First-principles data

[PBEsol] orthorhombic YCu₂BiO₂Se₂ in Cmm2, at a pressure of 15 GPa: average volume per atom = 14.4 Å³/atom
[r²SCAN+D3(BJ)+SOC] trigonal Ag-Al compound Ag₂Al₃ in P3̄m1: average DOS within approximately ±0.2 eV of the Fermi level = 0.251 states/eV per atom
[PBEsol] trigonal B₆P₃AsSb₂ in P3m1: lowest zone-center optical phonon frequency (negative if imaginary) = 69.97 cm⁻¹
[TPSS] cubic Mn-Co-Pt-Al compound MnCoPtAl in F4̄3m, (110) biaxial strain, ε∥ = +1%, ε⊥ = 0: average DOS within approximately ±0.2 eV of the Fermi level = 0.217 states/eV per atom, mean Fermi velocity ⟨vF⟩ = 7.508 10⁵ m/s, near-EF spin polarization = 87.76 %, maximum local spin moment = 3.486 μB
[r²SCAN] rhombohedral ordered Ga₀.₆Al₀.₄P₀.₈As₀.₂ in R3m, lattice fixed to that of Ga₃Al₂P₄Sb: average distance from each atom to its closest neighbor = 2.412 angstrom, mean distance between the arsenic site and the 4 closest atoms = 2.461 angstrom
[TM] trigonal Mg₄Hg₂STe₅ in P3m1: average DOS within approximately ±0.4 eV of the Fermi level = 0.279 states/eV per atom
[HSE06] tetragonal Fe-Ir-Pd compound Fe₄IrPd₃ in P4/mmm (remark: doubtful: it includes the strain energy of another functional's geometry): enthalpy of formation = -0.32 eV/atom
[N12] PbGeSeO6 in P312, +0.75% uniaxial strain along [0001]: energy difference ΔE with respect to the unstrained lattice = 0.175 meV/atom, uniaxial stress (+ tensile, − compressive) = 0.986 GPa
[r²SCAN0] cubic Ti-Pd-Pb compound TiPdPb in F4̄3m: computed Eg (direct) = 2.377 eV
[rev-vdW-DF2] GaAlNBi in Pmn21, +3.6% biaxial strain in the (010) plane, other dimensions held: average DOS within approximately ±0.2 eV of the Fermi level = 0.300 states/eV per atom, energy difference ΔE with respect to the unstrained lattice = 23.12 meV/atom, mean in-plane stress σ∥ (positive = tensile) = 4.916 GPa
[PBE0] BeSe2 in Pnnm, at 2 GPa: computed bandgap energy = 1.76 eV
[r²SCAN] trigonal HfZr₂SiC₄ in P3m1, at a pressure of 5 GPa: electron effective mass = 0.53 m0